Simulation summary

Th6Mn23-type Zr6Fe23 (Fm-3m), (110) surface by DFT (r2SCAN) -> surface formation energy 2.4 J/m2
Sm2Pd5Cu5 (Pmmm), (103) surface by DFT (r2SCAN) -> surface formation energy 1.6 J/m2
Mn4Co3 (R-3), (13-41) surface by DFT (r2SCAN) -> surface formation energy 2.5 J/m2
Ti4Rh3 (R-3), (41-50) surface by DFT (r2SCAN) -> surface formation energy 2.0 J/m2
tetragonal Zn5Te4Se (210) surface (I-4) by r2SCAN+rVV10 -> surface formation energy 0.5 J/m2
cubic Ga15BiN16 (100) surface (Im-3m) by DFT (r2SCAN) -> surface formation energy 0.8 J/m2
cubic Zr3CaN4 (100) surface (Pm-3m) by DFT (r2SCAN) -> surface formation energy 1.2 J/m2
orthorhombic NiTbGe2 (131) surface (Cmcm), nonmagnetic calculation by DFT-PBEsol -> surface formation energy 1.2 J/m2
orthorhombic Ti2LuNaO6 (001) surface (Pmc21) by DFT (r2SCAN) (remark: may be polar) -> surface formation energy 1.5 J/m2
orthorhombic Al2AuTh (010) surface (Cmcm) by DFT (r2SCAN) -> surface formation energy 1.0 J/m2
cubic NiSc (211) surface (Pm-3m), nonmagnetic calculation by DFT-PBEsol -> surface formation energy 1.6 J/m2
PdAsSe (P213), (100) surface by DFT (r2SCAN) -> surface formation energy 0.5 J/m2
Hg2In2S (R-3m), (01-18) surface by r2SCAN+rVV10 -> surface formation energy 0.5 J/m2
hexagonal Ru2MgBa3O9 (20-23) surface (P63/mmc) by DFT (r2SCAN) (remark: may be polar) -> surface formation energy 1.2 J/m2
Ti3SnC2 (P63/mmc), (10-10) surface by DFT (LDA) -> surface formation energy 2.2 J/m2
orthorhombic ReNb (110) surface (Cmmm) by DFT (r2SCAN) -> surface formation energy 3.1 J/m2
OsIn3 (P42/mnm), (111) surface by r2SCAN+rVV10 (remark: may be polar) -> surface formation energy 1.3 J/m2
10H-silicon carbide (0001) surface (P3m1) by r2SCAN+rVV10 (remark: may be polar) -> surface formation energy 4.5 J/m2 [observed: SiC (hexagonal, P63mc): mean surface energy = 3 J/m²]
monoclinic CuCaGe2O6 (11-1) surface (C2/c) by DFT (r2SCAN) -> surface formation energy 0.8 J/m2
PbSn(BO3)2 (R-3), (10-17) surface by DFT (r2SCAN) -> surface formation energy 0.7 J/m2
orthorhombic Co2NbB4 (015) surface (Immm), nonmagnetic calculation by DFT (r2SCAN) -> surface formation energy 3.0 J/m2
HfVGe (I4/mmm), (110) surface by DFT-PBEsol -> surface formation energy 2.2 J/m2
tetragonal Co2LaGe2 (105) surface (I4/mmm) by DFT (r2SCAN) -> surface formation energy 1.2 J/m2
orthorhombic CuIrY (001) surface (Pnma) by r2SCAN+rVV10 -> surface formation energy 1.9 J/m2